## AgCeCu₂ (P6₃/mmc), using the MgCeCu₂ cell parameters
PBEsol results
average nearest-neighbor distance: 2.706 Å
mean bond length between the Ag site and its 6 nearest neighbours: 2.737 Å

## Hf₆TiMnPd₄ (I4mm), sheared by +4.5% between the [110] and [001] axes
PBEsol results
remark: not the ground state
average nearest-neighbor distance: 2.721 Å
minimum first-shell distance around Ti: 2.614 Å
distance from Ti to its farthest first-shell neighbor: 3.385 Å

## β-tungsten diphosphide, sheared by +3.6% between the [100] and [001] axes
r2SCAN results
average nearest-neighbor distance: 2.255 Å
minimum first-shell distance around P: 2.152 Å
distance from P to its farthest first-shell neighbor: 2.152 Å

## C5H3At2N (Fmm2), on the lattice of C5H3I2N
r²SCAN+D3(BJ) results
average nearest-neighbor distance: 1.354 Å
average first-shell bond length around the At site: 2.222 Å